Calculations on the Sr-Ru-Al compound SrRu<sub>2</sub>Al<sub>9</sub> (P6/mmm, no. 191) with DFT (r2SCAN) yield a d<sub>NN</sub>(Ru–Al) of 2.36 Å and a d<sub>NN</sub>(Sr–Al) of 3.58 Å.